DFT results

Q: What does r2SCAN give for the Ge_Pt defect (next to 3 Pt and 3 Te) in Pt2Te3 in C2/m, monoclinic (site fraction 1/12)?
A: The DOS within ~0.4 eV of EF is 0.350 states/eV per atom.

Q: What does PBEsol give for the Ta_Ti defect (next to 1 Ti, 12 V and 3 Zr) in ZrTi3V8 in P3m1, trigonal (site fraction 1/9)?
A: The DOS within ~0.4 eV of EF is 1.631 states/eV per atom.

Task: estimate the optB88-vdW result for the Pb_Si defect in ditantalum silicide in I4/mcm, tetragonal (site fraction 1/8).
Answer: DOS within ~0.4 eV of EF 0.617 states/eV per atom

Task: estimate the PBEsol result for the Al_In defect in Sr3Ag9In2 in C2/m, monoclinic (site fraction 1/4).
Answer: DOS within ~0.4 eV of EF 0.423 states/eV per atom

Task: estimate the MS-PBEl result for the Ir_Cu⁰ defect in IrNiCu2Al4 in Cmm2, orthorhombic (32-atom simulation cell).
Answer: DOS within ~0.4 eV of EF 0.216 states/eV per atom

Q: What does PBEsol give for the Sc_Ti defect (site 1 of 2) in Ta3NbTi2C6 in P3m1, trigonal (site fraction 1/8)?
A: The DOS within ~0.4 eV of EF is 0.310 states/eV per atom.

Q: What does r2SCAN give for B substituting for C in Mo2AlC in R3m (14.3% B)?
A: The DOS within ~0.4 eV of EF is 0.528 states/eV per atom.

Q: What does r2SCAN give for Hf3Pd3Zn2 in P6_3/mcm, hexagonal (remark: doubtful: the average over energy may be far from the value at the Fermi level itself, and can even change the other way)?
A: The DOS within ~0.4 eV of EF is 0.595 states/eV per atom.

Q: What does HLE17 give for the B_i⁰ defect in Mg3Zn8Ga in Cm, monoclinic (36-atom simulation cell)?
A: The DOS within ~0.4 eV of EF is 0.283 states/eV per atom.

Q: What does HSE06 give for the V_Rh⁰ defect in ScRhNi4 in F-43m, cubic (24-atom simulation cell)?
A: The DOS within ~0.4 eV of EF is 0.528 states/eV per atom, the spin polarisation near the Fermi level is -53.88 %, the net spin magnetic moment per cell is 10.38 μ_B and the largest local spin magnetic moment μ_spin is 0.793 μ_B.

Task: estimate the rev-vdW-DF2 result for TiTaPtS6 in P1, triclinic (remark: doubtful: it relaxed to a cell whose proportions differ from the given one's by over 8%).
Answer: DOS within ~0.4 eV of EF 0.419 states/eV per atom

Q: What does r2SCAN give for Ga substituting for Ge in Li2BaCd2Ge2 in R-3m (1 in 8)?
A: The DOS within ~0.4 eV of EF is 0.267 states/eV per atom.